Calculated properties

Cs$_{2}$Hf$_{4}$O$_{9}$ (P2$_{1}$/m, No. 11); r²SCANh; formation energy from the elements -3.36 eV/atom
Ag2PtCl6 (Fm-3m); r²SCAN+rVV10; atomic volume 22.3 Å^3/atom
Mo$_{3}$C$_{2}$ (P6$_{3}$/mmc, No. 194); r2SCAN; atomic volume 11.5 Å^3/atom
lithium aluminum disulfide (LiAlS$_{2}$) (P4$_{1}$2$_{1}$2, No. 92); r²SCANh; total magnetic moment per atom 0.00 μB/atom